Task: estimate the BEEF-vdW result for Pb<sub>2</sub>SnSSe<sub>2</sub> (space group P-3m1) (-2% biaxial strain in the (10-10) plane).
Answer: lowest optical phonon at the zone centre (negative if imaginary) -38.83 cm⁻¹

Q: What does optB88-vdW give for the tin lead silicide Sn<sub>2</sub>PbSi (space group I-42d) (+2% uniaxial strain along [110])?
A: The volume is 34.4 Å³/atom.

Task: estimate the HSE06 result for the niobium silicide Nb<sub>5</sub>Si (space group Cmmm) (on the lattice of Nb5Ga).
Answer: density of states within about 0.2 eV of the Fermi level 0.563 states/eV per atom

Q: What does CHGNet 0.3.0 (machine-learned potential) give for ordered K<sub>0.5</sub>Li<sub>0.5</sub>CuBr<sub>2</sub> (space group I222) (-1% uniaxial strain along [010])?
A: The lowest optical phonon at the zone centre (negative if imaginary) is 19.63 cm⁻¹.